Simulation summary

HSE06 predicts that H as an interstitial at the interface of TiN(111) on 4H-SiC(0001) (3.05×10¹⁴ per cm²) (remark: the cell has a built-in field; an idealized interface; the same calculation in r2SCAN failed its lab check on Si and Ge) has an electron barrier of 1.39 eV and a hole barrier of 1.74 eV.

r2SCAN+rVV10 with HSE06 band edges predicts that the Pm-3m ZrIr3 (110)/Fd-3m La2Zr2O7 (110) interface (remark: this method failed a lab check: a barrier's change between two metals on one substrate) has an electron barrier of 1.99 eV and a hole barrier of 3.56 eV.